Simulation summary

formula, space group, system, method, result
monoclinic AsBiSb2Sc4, P2/m, -, PBEsol, density of states within about 0.2 eV of the Fermi level 0.190 states/eV per atom
cubic Br6Tl2W, Fm-3m, (111) in-plane biaxial strain of -2%, vdW-DF3-opt1, "density of states within about 0.2 eV of the Fermi level 0.964 states/eV per atom; energy relative to the unstrained cell 3.913 meV/atom; mean in-plane stress, positive in tension -1.166 GPa"
orthorhombic Co2Ni4PdPt, Pmm2, -, rMS-RPBEl, density of states within about 0.2 eV of the Fermi level 0.888 states/eV per atom; spin polarisation near the Fermi level -65.39 %; largest spin moment on one atom 2.016 μB
orthorhombic Ag3Cd, Cmcm, -, HSE06, density of states within about 0.2 eV of the Fermi level 0.183 states/eV per atom